DFT results

At the DFT (LDA) level, the (110) surface of ScNi (space group Pm-3m) (4.4 Å film) shows a surface energy of 1.45 J/m2.
At the DFT (PBEsol) level, BaPb4S5 (space group Immm) shows a formation energy of -0.87 eV/atom.
According to DFT (PBEsol), the (100) face of tetragonal Cd3Zn2S3Te2 (space group #119) (8.4 Å thick film) has an electron affinity of 4.14 eV.
According to HSE12s, the (110) face of tetragonal HfPd5In4 (space group #123) (9.4 Å thick film) (remark: doubtful) has a density of states within about 0.2 eV of the Fermi level of 0.316 states/eV per atom.